At the MS-PBEl level, a rhombohedral TiMoC(11-20) slab (space group R3m, No. 160) (slab thickness = 9.1 Å) shows a theoretical energy gap of 0.00 eV.